DFT results

Formula, Symmetry, Functional, Result
Sc2Au2Zn15, R-3m, r2SCAN, avg. Bader vol. (Sc) 12.7 Å³; avg. Bader vol. (Au) 21.6 Å³; avg. Bader vol. (Zn) 14.8 Å³
ordered In2.5Ga0.5F4, I-4, r2SCAN, avg. Bader vol. (In) 28.4 Å³; avg. Bader vol. (Ga) 9.1 Å³; avg. Bader vol. (F) 15.9 Å³
In4AgMg3, C2/m, r2SCAN, avg. Bader vol. (Mg) 8.7 Å³; avg. Bader vol. (Ag) 30.6 Å³; avg. Bader vol. (In) 33.2 Å³
PaMnSr2S6, P2_1/c, r2SCAN, avg. Bader vol. (Sr) 18.8 Å³; avg. Bader vol. (Mn) 10.3 Å³; avg. Bader vol. (Pa) 18.5 Å³; avg. Bader vol. (S) 28.5 Å³
Ce2Tl3NaSe6, C2/m, r2SCAN+rVV10, avg. Bader vol. (Na) 9.8 Å³; avg. Bader vol. (Tl) 30.8 Å³; avg. Bader vol. (Ce) 19.7 Å³; avg. Bader vol. (Se) 35.0 Å³
YbFe4P12, Im-3, r2SCAN, avg. Bader vol. (Yb) 13.9 Å³; avg. Bader vol. (Fe) 10.0 Å³; avg. Bader vol. (P) 15.0 Å³
BaVOF5, Pbcm, r2SCAN, avg. Bader vol. (Ba) 24.1 Å³; avg. Bader vol. (V) 6.1 Å³; avg. Bader vol. (O) 17.3 Å³; avg. Bader vol. (F) 14.4 Å³
InNb4C2S, P-6m2, r2SCAN, avg. Bader vol. (Nb) 13.3 Å³; avg. Bader vol. (In) 23.9 Å³; avg. Bader vol. (C) 11.6 Å³; avg. Bader vol. (S) 18.2 Å³
FeNdO3, Pnma, r2SCAN+U, avg. Bader vol. (Nd) 15.8 Å³; avg. Bader vol. (Fe) 7.3 Å³; avg. Bader vol. (O) 12.2 Å³
Hf2CoNi, P4/mmm, r2SCAN, avg. Bader vol. (Hf) 14.2 Å³; avg. Bader vol. (Co) 17.4 Å³; avg. Bader vol. (Ni) 17.6 Å³
HfKON, Pca2_1, r2SCAN, avg. Bader vol. (K) 21.1 Å³; avg. Bader vol. (Hf) 13.1 Å³; avg. Bader vol. (O) 21.6 Å³; avg. Bader vol. (N) 19.1 Å³
InPb5Br11, C2/m, r2SCAN+rVV10, avg. Bader vol. (Pb) 25.0 Å³; avg. Bader vol. (In) 35.6 Å³; avg. Bader vol. (Br) 36.3 Å³
AcRe2O8Br, C2/m, r2SCAN, avg. Bader vol. (Ac) 22.7 Å³; avg. Bader vol. (Re) 12.4 Å³; avg. Bader vol. (O) 19.5 Å³; avg. Bader vol. (Br) 42.0 Å³
Ce2BiH3, C2/m, r2SCAN, avg. Bader vol. (Ce) 21.5 Å³; avg. Bader vol. (Bi) 41.0 Å³; avg. Bader vol. (H) 8.9 Å³
Ba3Rh7Zn2, R-3m, r2SCAN, avg. Bader vol. (Ba) 22.0 Å³; avg. Bader vol. (Rh) 19.4 Å³; avg. Bader vol. (Zn) 13.2 Å³
AuGaTe2, P1, r2SCAN+rVV10, avg. Bader vol. (Au) 27.4 Å³; avg. Bader vol. (Ga) 17.1 Å³; avg. Bader vol. (Te) 38.2 Å³